Computed values

Formula  Space group  Method  Result
Li2TaO3(OH)  I-4  r2SCAN meta-GGA  density 5.60 g/cm³; energy above competing phases 52 meV/atom; cohesive energy 5.52 eV/atom
CaMnN2  #43  r2SCAN meta-GGA  density 4.08 g/cm³; energy above competing phases 93 meV/atom; cohesive energy 4.51 eV/atom; states at Fermi level 0.15 per eV per atom
CuW2O6  Amm2  r2SCAN meta-GGA  density 7.16 g/cm³; energy above competing phases 48 meV/atom; cohesive energy 6.11 eV/atom; states at Fermi level 0.09 per eV per atom
ZnBe2Te3  #44  r²SCAN+rVV10  density 5.34 g/cm³; energy above competing phases 9 meV/atom; cohesive energy 3.30 eV/atom
MgNb2Si  Fmm2  r2SCAN meta-GGA  density 5.53 g/cm³; cohesive energy 5.19 eV/atom; states at Fermi level 0.571 per eV per atom
ZnScInSe4  #74  r²SCAN+rVV10  density 5.33 g/cm³; energy above competing phases 38 meV/atom; cohesive energy 3.92 eV/atom
LaCo2Cu3  #191  r2SCAN meta-GGA  density 8.30 g/cm³; energy above competing phases 163 meV/atom; cohesive energy 4.13 eV/atom; states at Fermi level 0.62 per eV per atom
Sr2PtHg  Amm2  r²SCAN+rVV10  density 8.17 g/cm³; energy above competing phases 22 meV/atom; cohesive energy 3.38 eV/atom; states at Fermi level 0.52 per eV per atom
WMoFe2  R3m  GGA-PBEsol  density 12.78 g/cm³; energy above competing phases 10 meV/atom; states at Fermi level 0.88 per eV per atom
HgNbSe3  #4  r²SCAN+rVV10  density 6.99 g/cm³; energy above competing phases 33 meV/atom; cohesive energy 3.80 eV/atom; states at Fermi level 0.19 per eV per atom
Bi2IrSe5  #2  r²SCAN+rVV10  density 7.85 g/cm³; energy above competing phases 52 meV/atom; cohesive energy 3.65 eV/atom
Na3MoO4F  #62  r²SCAN+rVV10  density 3.17 g/cm³; energy above competing phases 25 meV/atom; cohesive energy 4.80 eV/atom